With r2SCAN meta-GGA, we obtain for an O atom (neighbours Zn at 1.84 Å (which has 3 O), In at 2.09 Å (6 O), In at 2.11 Å (6 O); 3.0 Å from the defect) at an O vacancy (charge 0; the missing O was bonded to 1 In, 1 Ga and 2 Zn; nearest metals Ga at 1.7 Å, In at 1.8 Å, Zn at 2.5 Å, Zn at 2.6 Å and Ga at 3.4 Å) in amorphous phase of InGaZnO₄ (270 K/ps quench) (remark: such values missed their lab check; a learned potential made the glass) a ¹⁷O NMR quadrupolar coupling parameter C_Q of 4.02 MHz and a quadrupolar asymmetry parameter η_Q of 0.39.